Computed values

Calculations on a (100)-oriented Sn<sub>5</sub>In<sub>2</sub> surface (Immm, orthorhombic) (thickness t = 6.7 Å) with WC (remark: doubtful: it includes the strain energy of another functional's geometry) yield a surface formation energy of 0.4 J/m².